Computed values

Formula  Case  Theory  Shortest bond length Al-Al [Å]  Longest bond length Al-Al [Å]  Bond length Al-N (to the adsorbate) [Å]
pristine Al(111)  surface Al atom (bonded to 7 Al, and to N of the adsorbate; 0.3 Å above the adsorbate-free surface's top heavy atom) beside intact adsorbed N2H4, coverage 0.91 per nm²  r2SCAN+rVV10  2.83  3.02  2.09